Calculated properties

Within r2SCAN, S on C's site at the Si core of the Lomer edge dislocation in C1 Si1 (F4̄3m) (Burgers vector 1/2⟨110⟩, line along ⟨110⟩, glide plane (001), core structure: 5/7 ring, one defect per 12.3 Å of line) (remark: this method missed its lab check in Si; may be much too strong, as the cell's other dislocations add to the shear; the crystal between the cell's cores is strongly sheared) is found to have a binding energy to the dislocation (positive = attractive) at a Fermi level 0.34 eV above the VBM of 2.86 eV and a binding energy to the dislocation (positive = attractive) at a Fermi level 1.66 eV above the VBM of 3.09 eV.